First-principles data

Formula & Space group & Functional & Vd (HSE06 bands) & Independent-particle optical dielectric constant from the HSE06 band structure & Optical absorption coefficient at 193 nm (HSE06 bands) [per μm] & observed \\
\hline
cesium manganese hydride (Cs3MnH5) & I4/mcm, No. 140 & HSE06 with independent particles & 19.0 & 2.96 & 49.73 & - \\
4H-zinc(II) sulfide & P63mc, No. 186 & HSE06 with independent particles & 20.1 & 4.94 & 78.74 & ZnS (phase not stated): electronic permittivity 5.13 (single crystal, square of refractive index extrapolated to long wavelength, prism refraction) \\